Calculated properties

At the HSE06 on r2SCAN geometries level, a Zn atom (bonded to 4 O; 3.79 Å from the defect) at an O vacancy (charge +2; the missing O was bonded to 4 Zn; nearest metals Zn at 2.1 Å, Zn at 2.4 Å, Zn at 2.5 Å, Zn at 2.5 Å and Zn at 3.0 Å) in Ga-Zn-O in the amorphous phase (Ga:Zn at. ratio 1:5) (remark: such values missed their lab check; a learned potential made the glass) shows a ⁶⁷Zn NMR quadrupolar coupling parameter C_Q of -31.8 MHz.